r2SCAN meta-GGA run on rhombohedral PbTi2SnO6 in R3m finished: computed E_g^dir = 2.08 eV
HSE06 hybrid DFT run on BeO in Pnma finished: computed E_g^dir = 9.09 eV; vs expt.: BeO (P63mc): band gap 10.4 eV